First-principles data

formula & symmetry & case & theory & smallest vertical energy difference, up to 5 eV, between the electron band and the next band near the conduction band edge in HSE06 [eV] & limited electron m*$_{DOS}$ (HSE06) [m0] \\
\hline
GeSbSe & Pnna & carriers: electrons & HSE06 hybrid DFT & 0.06 & 0.81 \\